Simulation summary

Crystal, Case, Functional, Remark, d_Si-Cl [angstrom], Bond length d(Si-Si) [angstrom], Length of the Si–Si bond to the surface [angstrom], Vertical distance above the highest heavy atom of the adsorbate-free surface [angstrom]
H–Si(100)(2×1) with one Si–H bond per dimer atom, "Si atom (in Cl5Si2; bonded to 2 Cl and Si, and to Si of the surface) of the adsorbed product of the step Si-H* + Si2Cl6 → Si-Si(SiCl3)Cl2* + HCl (SiCl3 = trichlorosilyl), adsorbed at an areal density of 0.85/nm²", r2SCAN+rVV10, the product may have lower forms, 2.06, 2.33, 2.35, 2.0